Within HSE06 on r2SCAN geometries, an O atom (bonded to 2 In and 2 Zn at 1.92 to 2.23 Å) in low-density a-InGaZnO4 (ρ = 5.24 g/cm³) (no defects, quench #3) (remark: such values missed their lab check; a learned potential made the glass) is found to have a ¹⁷O quadrupolar coupling constant C_Q of 2.14 MHz.